Simulation summary

GGA-PBEsol gives a (0001)-oriented film of Ti₃Mo₂ (thickness ≈ 9 Å, indexed as {111} in the underlying cubic cell, Nb substituted for the outermost Ti) a mean distance to the nearest neighbour of 2.609 Å, a height between the outermost atoms of 7.710 Å and a distance from a replaced site to the nearest atom of the rest of the film of 2.563 Å.
GGA-PBEsol predicts that the ScTa₄Fe₅ (110) surface in P4/mmm (film 6.4 angstroms in thickness) has a mean distance to the nearest neighbour of 2.511 Å, a distance between the film's outermost nuclei of 4.723 Å and a shortest distance between two atoms of 2.396 Å.
r²SCAN predicts that the RbCrSe₂ (112̄0) surface in R3̄m (film 5.7 angstroms in thickness) has a mean distance to the nearest neighbour of 2.719 Å, a distance between the film's outermost nuclei of 5.092 Å and a shortest distance between two atoms of 2.431 Å.
r²SCAN gives the (110) surface of CoPtCuAl5 in P4mm (10.0 Å film) a mean distance to the nearest neighbour of 2.553 Å, a distance between the film's outermost nuclei of 8.397 Å and a shortest distance between two atoms of 2.418 Å.
r²SCAN gives the MoPt₅ (010) surface in Cmmm (film 17.7 angstroms in thickness) a mean distance to the nearest neighbour of 2.715 Å, a distance between the film's outermost nuclei of 15.59 Å and a shortest distance between two atoms of 2.684 Å.
r²SCAN+rVV10 predicts that an isolated sheet of CoSbS₃ in C2/m (2-layer) has a mean distance to the nearest neighbour of 2.316 Å, a height between the outermost atoms of 9.159 Å and a mean spacing of the layers of 6.150 Å.
r²SCAN predicts that the (110) surface of V4CrMn in P4/mmm (4.1 Å film) has a mean distance to the nearest neighbour of 2.278 Å, a distance between the film's outermost nuclei of 1.900 Å and a shortest distance between two atoms of 2.251 Å.
r²SCAN predicts that the VRu₃ (101̄0) surface in P6₃/mmc (film 4.7 angstroms in thickness) has a mean distance to the nearest neighbour of 2.501 Å, a distance between the film's outermost nuclei of 2.895 Å and a shortest distance between two atoms of 2.488 Å.
GGA-PBEsol predicts that a (001)-oriented film of NdTeCl (thickness ~8 Å, S replacing the outermost Te atoms) has a mean distance to the nearest neighbour of 3.000 Å, a height between the outermost atoms of 5.219 Å and a distance from a replaced site to the nearest atom of the rest of the film of 3.200 Å.
GGA-PBEsol gives the CrCo₅Al₄ (110) surface in P4/mmm (film 8.0 angstroms in thickness) a mean distance to the nearest neighbour of 2.387 Å, a distance between the film's outermost nuclei of 6.260 Å and a shortest distance between two atoms of 2.268 Å.
r²SCAN gives the TaCu₅ (101) surface in P4/mmm (film 5.2 angstroms in thickness) a mean distance to the nearest neighbour of 2.492 Å, a distance between the film's outermost nuclei of 4.421 Å and a shortest distance between two atoms of 2.441 Å.
r²SCAN gives the SrMgSn (001) surface in Pnma (film 17.5 angstroms in thickness) a mean distance to the nearest neighbour of 3.065 Å, a distance between the film's outermost nuclei of 16.58 Å and a shortest distance between two atoms of 2.823 Å.